PBEsol ΔSCF on r²SCAN+rVV10 geometries predicts that a C atom (in CO2; bonded to 2 O, and to O of the surface) of reacted CO2 (inserted into a surface Si-O bond) on SiO₂ (amorphous, 4.1 surface OH per nm²) (adsorbed at a surface density of 0.69 × 10¹⁴ per cm²) (remark: not checked against measurements; one small patch, and a learned potential made the glass; the surface is metastable, as it has a lower form; other products may be lower; less sure, as electrons probably drifted into a level that the hole pulls down) has a C 1s binding energy shift relative to C bonded to 2 O in gas-phase CO₂ of -0.95 eV. r²SCAN ΔSCF on r²SCAN+rVV10 geometries predicts that a C atom (in CH3Zn; bonded to 3 H and Zn) of reacted ZnMe2 (split into CH3Zn (on O) and CH3 (on Al)) on clean α-Al₂O₃(0001) surface (adsorbed at a surface density of 0.73 × 10¹⁴ per cm²) (remark: not checked against measurements; other products may be lower) has a core-level C 1s binding-energy shift (relative to C bonded to 3 H and Zn in gaseous ZnMe2) of -1.55 eV, an initial-state part of the C 1s shift (relative to C bonded to 3 H and Zn in gaseous ZnMe2) of -0.61 eV and a final-state (screening) part of the C 1s shift (relative to C bonded to 3 H and Zn in gaseous ZnMe2) of -0.94 eV. r²SCAN ΔSCF on r²SCAN+rVV10 geometries gives a C atom (in C10H9Ru; bonded to H, 2 C and Ru; one of 8 alike) of the adsorbed product of the step RuCp2 → C10H9Ru* + H* (RuCp2 dissociates at a C-H bond of a ring) on Ru(0001) surface with a 1/4 ML p(2×2) oxygen adlayer in hcp hollow sites (adsorbed at a surface density of 0.99 × 10¹⁴ per cm²) (remark: not checked against measurements; the product may have lower forms; the hole is probably overscreened in this small cell; a charge-transfer final state, so the main line may lie higher) a C 1s core-level shift relative to C bonded to H, 2 C and Ru in gas-phase RuCp2 (adsorbate-free surface's work function added) of -0.13 eV and a final-state (screening) part of the C 1s shift (relative to C bonded to H, 2 C and Ru in gaseous RuCp2, after adding the adsorbate-free surface's work function) of -1.57 eV. HSE06 ΔSCF on r²SCAN+rVV10 geometries gives a C atom (bonded to 3 F and C; C-F 1.33 to 1.35 Å, C-C 1.54 Å) of intact adsorbed hexafluoroacetylacetone (enol) on HfO₂ (amorphous, 6.7 surface OH per nm²) (adsorbed at a surface density of 0.84 × 10¹⁴ per cm²) (remark: not checked against measurements; one small patch, and a learned potential made the glass; at best metastable, as a reacted form is lower; a bond of the surface opens) a C 1s XPS chemical shift vs. gas-phase Hhfac (reference C bound to 3 F and C, heavy-neighbor distances 1.34, 1.34, 1.34 and 1.52 Å) of -1.95 eV.